adlayer of dmap on Al-terminated θ-CuAl2(001), 1.46 nm² cell, dmap: 1-dimethylamino-2-propoxide
functional: optB88-vdW//rev-vdW-DF2
remark: not checked against measurements; the surface itself rearranges; may be far too high, as forms that rebuild the surface were set aside
E_form per adsorbate (average), coverage 4.8 nm⁻², gas-phase references CH4, H2O, NH3 and H2: 3.17 eV